First-principles data

Crystal	Space group	Method	Remark	Mixing energy relative to TiIr$_3$ and TiZn$_3$ in the Pm-3m structure [meV atom⁻¹]
TiZn$_2$Ir	P4/mmm, No. 123	PET-OMAD-S (machine-learned potential)	doubtful: the cell and its end members may not have kept one structure	3.170
Ti$_2$Zn$_5$Ir	I4/mmm, No. 139	DFT-PBEsol	doubtful: the cell and its end members may not have kept one structure	29.32